Computed values

rhombohedral platinum monobromide in R-3m by r2SCAN with spin–orbit coupling -> SOC-corrected r2SCAN band gap 0.80 eV
monoclinic V<sub>2</sub>NpKO<sub>8</sub> in C2/m by r2SCAN meta-GGA -> m*<sub>h</sub>,b 13 m_e
trigonal UZnSbO<sub>6</sub> in P-31c by r2SCAN+U -> electron density-of-states effective mass 2.2 m_e, CB effective density of states at 300 K 8.2e+19 cm^-3, separation between the lowest conduction band and the next one of the same spin 0.31 eV, m<sub>dh</sub>* 24 m_e, effective density of states in the valence band at 300 K 2.9e+21 cm^-3, energy separation to the next valence band of the same spin 0.50 eV
tetragonal CrFeCuO<sub>4</sub> in P4<sub>1</sub>22 by r2SCAN+U -> hydrostatic pressure coefficient of the energy gap 9.0 meV/GPa, calculated volume deformation potential of the band gap a<sub>V</sub> -1.53 eV, calculated volume deformation potential of the minimum direct band gap -1.38 eV, d ln μ/d ln V of the magnetic moment μ 0.10, bulk modulus −V(∂P/∂V) 170 GPa
rhombohedral LaB<sub>2</sub>C in R-3m by r2SCAN meta-GGA -> lanthanum 5d density of states at the Fermi energy per eV per lanthanum atom 0.34, lanthanum 4f density of states at the Fermi energy per eV per lanthanum atom 0.12, boron 2p density of states at the Fermi energy per eV per boron atom 0.19, carbon 2p density of states at the Fermi energy per eV per carbon atom 0.27
cubic ZnLi<sub>2</sub>Ge in F-43m by r2SCAN meta-GGA -> hydrostatic pressure coefficient of the energy gap 15.1 meV/GPa, calculated volume deformation potential of the band gap a<sub>V</sub> -0.85 eV, calculated volume deformation potential of the minimum direct band gap -7.00 eV, bulk modulus −V(∂P/∂V) 56.3 GPa
rhombohedral AgCs<sub>5</sub>Sb<sub>2</sub> in R-3m by r2SCAN+rVV10 -> calculated direct gap E<sub>g</sub>,dir with spin-orbit coupling included 1.51 eV
monoclinic germania in C2/c by r2SCAN meta-GGA -> electron density-of-states effective mass 0.50 m_e, CB effective density of states at 300 K 8.9e+18 cm^-3, splitting between the lowest and second-lowest conduction bands 3.09 eV, hole effective mass 7.2 m_e, m<sub>dh</sub>* 13 m_e, effective density of states in the valence band at 300 K 1.2e+21 cm^-3
hexagonal BaAs<sub>2</sub>O<sub>6</sub> in P6<sub>3</sub>/mcm by r2SCAN meta-GGA -> bulk modulus K 119 GPa
monoclinic SnAu<sub>6</sub>CuBa<sub>2</sub> in C2/m by r2SCAN meta-GGA -> barium 5d density of states at the Fermi energy per eV per barium atom 0.44, copper 3d density of states at the Fermi energy per eV per copper atom 0.12, gold 5d density of states at the Fermi energy per eV per gold atom 0.065, tin 5s density of states at the Fermi energy per eV per tin atom 0.066, tin 5p density of states at the Fermi energy per eV per tin atom 0.46
monoclinic Ni<sub>7</sub>Y<sub>3</sub>As<sub>4</sub> in C2/m by r2SCAN meta-GGA -> average partial charge on yttrium by Bader partitioning 1.70 e, average partial charge on nickel by Bader partitioning -0.22 e, average partial charge on arsenic by Bader partitioning -0.88 e
orthorhombic NbTi<sub>3</sub> in Pmmn by r2SCAN meta-GGA -> small-sphere absorption in water over the 400–700 nm range 11 μm²/μm³, small-sphere absorption in water over the 700–1350 nm range 4.4 μm²/μm³
Ba2ScGaTe5 in Cmc21 by r2SCAN+rVV10 -> average partial charge on barium by Bader partitioning 1.40 e, average partial charge on scandium by Bader partitioning 1.71 e, average partial charge on gallium by Bader partitioning 0.68 e, average partial charge on tellurium by Bader partitioning -1.04 e
Na5SrNbP4 in Cc by r2SCAN meta-GGA -> electron density-of-states effective mass 1.0 m_e, CB effective density of states at 300 K 2.5e+19 cm^-3, splitting between the lowest and second-lowest conduction bands 0.40 eV, hole effective mass 5.5 m_e, m<sub>dh</sub>* 10 m_e, effective density of states in the valence band at 300 K 8.2e+20 cm^-3
tetragonal Ga<sub>3</sub>AuLa in I-4m2 by r2SCAN meta-GGA -> average partial charge on lanthanum by Bader partitioning 1.52 e, average partial charge on gold by Bader partitioning -1.09 e, average partial charge on gallium by Bader partitioning -0.14 e
tetragonal InScCa<sub>2</sub>O in P4/mmm by r2SCAN meta-GGA -> cell volume per atom 20.8 Å3/atom
hexagonal diruthenium phosphide in P-62m by r2SCAN meta-GGA (remark: elastically unstable) -> mass density 9.80 g/cc [measured: Ru2P (Pnma): density 9.855 g/cm³ (x-ray)]
orthorhombic CuNa<sub>2</sub>CsO<sub>2</sub> in Pnnm by r2SCAN meta-GGA -> cell volume per atom 18.9 Å3/atom
cubic Cu<sub>6</sub>NdO<sub>8</sub>Cl in Fm-3m by r2SCAN meta-GGA (remark: 4f levels left out) -> calculated band gap of the insulating spin channel 0.19 eV
orthorhombic Sn<sub>2</sub>AlV<sub>12</sub>Sb in Pmmm by r2SCAN meta-GGA -> n(V 3d) per atom summed over filled states 4.0, occupied V 3d band center relative to the Fermi level -1.38 eV, n(Al 3p) per atom summed over filled states 2.6, occupied Al 3p band center relative to the Fermi level -2.51 eV, n(Sn 5s) per atom summed over filled states 1.3, occupied Sn 5s band center relative to the Fermi level -8.61 eV
rhombohedral NbRb<sub>6</sub>I<sub>12</sub> in R-3 by r2SCAN+rVV10 -> net magnetic moment μ 0.05 μB per atom
LaIr2Si in I41/amd by r2SCAN meta-GGA -> mean atoms-in-molecules (AIM) basin volume for La 19.6 Å³, mean atoms-in-molecules (AIM) basin volume for Ir 23.0 Å³, mean atoms-in-molecules (AIM) basin volume for Si 10.2 Å³
TaNb2Ge in I-4 by r2SCAN meta-GGA -> R(450 nm) 52 %, R(550 nm) 54 %, R(633 nm) 56 %, R(650 nm) 57 %
LiTlHfF6 in P-31c by r2SCAN meta-GGA -> n(F 2p) per atom summed over filled states 5.6, occupied F 2p band centre relative to the VBM -2.76 eV
triclinic Al<sub>2</sub>Ga<sub>2</sub>Mg<sub>7</sub> in P-1 by r2SCAN meta-GGA -> gallium electric field gradient (V<sub>zz</sub>) 2.88 ×10²¹ V/m², electric field gradient asymmetry η at the gallium nucleus 0.12, modulus of the gallium nuclear quadrupole coupling e²Qq/h 11.9 MHz, max. NQR freq. (Ga) 5.96 MHz, aluminum electric field gradient (V<sub>zz</sub>) 1.41 ×10²¹ V/m², electric field gradient asymmetry η at the aluminum nucleus 0.46
rhombohedral CrAt<sub>3</sub> in R-3 by r2SCAN+rVV10 -> Cr-projected spin moment magnitude from a calculation with spin-orbit coupling 3.35 μ_B, total spin moment (SOC included) 3.17 μB per formula unit
triclinic C<sub>16</sub>H<sub>17</sub>IN<sub>2</sub>O<sub>3</sub> in P-1 by r2SCAN+rVV10 -> cell volume per atom 9.9 Å3/atom
monoclinic IrTe<sub>5</sub> in C2/m by r2SCAN+rVV10 -> cell volume per atom 28.2 Å3/atom
La3IrAu in P-1 by r2SCAN meta-GGA -> average partial charge on lanthanum by Bader partitioning 1.25 e, average partial charge on iridium by Bader partitioning -2.06 e, average partial charge on gold by Bader partitioning -1.68 e
monoclinic MoKP<sub>2</sub>O<sub>7</sub> in P2<sub>1</sub>/c by r2SCAN+U -> bulk modulus divided by modulus of rigidity 1.50, longitudinal elastic wave velocity (v<sub>l</sub>) 5.47 km s⁻¹, shear-wave speed c<sub>s</sub> 3.25 km s⁻¹, v<sub>m</sub> 3.60 km s⁻¹, T<sub>D</sub> 443 K, minimum lattice thermal conductivity 1.1 W m⁻¹ K⁻¹
tetragonal SnBaRb<sub>2</sub>Se<sub>4</sub> in I-42m by r2SCAN+rVV10 -> formation enthalpy -1.39 eV per atom
hexagonal praseodymium(III) oxide by r2SCAN meta-GGA -> formation enthalpy -3.55 eV per atom [measured: formation enthalpy -432.5 kcal/mol (hexagonal, 298 K)]